Calculated properties

We ran r²SCAN on Ag4Mg3Y (space group P4/mmm, No. 123) and found that its average Bader volume of Y is 16.0 Å^3, its average Bader volume of Mg is 6.8 Å^3 and its average Bader volume of Ag is 30.4 Å^3.
When brannerite-type MgV2O6 (space group C2/m) is calculated with r²SCAN, the average Bader volume of Mg is 5.0 Å^3, the average Bader volume of V is 6.7 Å^3 and the average Bader volume of O is 13.8 Å^3.
We ran r²SCAN on NpNa2CsO5 (space group Immm, No. 71) and found that its average Bader volume of Cs is 33.1 Å^3, its average Bader volume of Na is 9.0 Å^3, its average Bader volume of Np is 13.1 Å^3 and its average Bader volume of O is 16.6 Å^3.
When Sn2Rh3La (space group P6/mmm, No. 191) is calculated with r²SCAN, the average Bader volume of La is 22.7 Å^3, the average Bader volume of Rh is 20.7 Å^3 and the average Bader volume of Sn is 17.9 Å^3.
When CrVTi (space group I4mm, No. 107) is calculated with r²SCAN, the average Bader volume of Ti is 12.3 Å^3, the average Bader volume of V is 14.4 Å^3 and the average Bader volume of Cr is 16.7 Å^3.
When TiMgO3 (space group P-1, No. 2) is calculated with r²SCAN, the average Bader volume of Mg is 5.1 Å^3, the average Bader volume of Ti is 7.8 Å^3 and the average Bader volume of O is 18.6 Å^3.
We ran r2SCAN+rVV10 on GeO (space group I4/m, No. 87) and found that its average Bader volume of Ge is 20.1 Å^3 and its average Bader volume of O is 13.7 Å^3.
We ran r²SCAN on Ga4Pt2YCa (space group Amm2, No. 38) and found that its average Bader volume of Ca is 12.9 Å^3, its average Bader volume of Y is 15.4 Å^3, its average Bader volume of Pt is 25.3 Å^3 and its average Bader volume of Ga is 17.4 Å^3.
We ran r²SCAN on MoYB3 (space group P2_1/m, No. 11) and found that its average Bader volume of Y is 14.2 Å^3, its average Bader volume of Mo is 14.7 Å^3 and its average Bader volume of B is 9.6 Å^3.
When Bi4SnSr2 (space group I4/mmm, No. 139) is calculated with r2SCAN+rVV10, the average Bader volume of Sr is 20.8 Å^3, the average Bader volume of Sn is 32.0 Å^3 and the average Bader volume of Bi is 40.9 Å^3.
When In3CoY3Ge2 (space group P-62m, No. 189) is calculated with r²SCAN, the average Bader volume of Y is 16.6 Å^3, the average Bader volume of Co is 18.1 Å^3, the average Bader volume of In is 23.2 Å^3 and the average Bader volume of Ge is 28.0 Å^3.
When PtNi8V2 (space group C2/m, No. 12) is calculated with r²SCAN, the average Bader volume of V is 9.0 Å^3, the average Bader volume of Ni is 11.1 Å^3 and the average Bader volume of Pt is 17.0 Å^3.